First-principles data

Br-terminated Si(100)-(2×1) (one Br per dimer atom), one impact of a neutral 25 eV Ne atom, θ_i = 0°, b = 0.93 Å from Br at +2.1 Å and 0.70 Å from Si at 0 Å relative to the top, T_slab = 0 K, depth positive below the host's top atom and negative above / r2SCAN molecular dynamics (remark: one trajectory, not a mean) / distance of the incident particle from the nearest target atom 25.3 fs into the simulation: 2.11 Å / distance of the incident particle from the nearest target atom 30.5 fs into the simulation: 2.59 Å / distance of the incident particle from the nearest target atom 68.4 fs into the simulation: 2.01 Å / distance of the incident particle from the nearest target atom 113.5 fs into the simulation: 2.30 Å / distance of the incident particle from the nearest target atom 165.4 fs into the simulation: 2.82 Å / distance of the incident particle from the nearest target atom 208.8 fs into the simulation: 3.68 Å